First-principles data

rev-vdW-DF2//r2SCAN+rVV10 gives the etch step (*O)2SiF2 + HF(g) + H2O(g) → (*O)SiF3 + *OH + H2O(g) (HF breaking the Si-O back bond, with H2O as the proton's relay; once the site has reacted with 1 HF) on amorphous SiO₂ (4.1 OH/nm²) (four-coordinate silicon site, initial bond distances 1.57 and 1.58 Å to fluorine, 1.59 and 1.61 Å to oxygen, 1.45 nm² cell) (remark: not checked against measurements; one patch of a glass that a learned potential made; one site of one small amorphous model; the surface is metastable, as it has a lower form) a joint adsorption energy of both molecules prior to reaction, with negative values for bound states of -1.36 eV, a net reaction energy including product desorption, relative to the separated reactants of -0.59 eV, an energy change from the separated reactants to the products as adsorbed, desorption not included of -1.06 eV and a desorption energy of the gaseous reaction product of 0.47 eV.
r2SCAN+rVV10 gives Co adatom on a free-standing 1H-MoTe₂ monolayer containing a single top-layer Te vacancy (adsorbed from above, 62-atom sheet supercell) an energy of the highest occupied state referenced to the atom-side vacuum level of -5.02 eV and a LUMO energy relative to the vacuum level on the atom's side of -4.22 eV.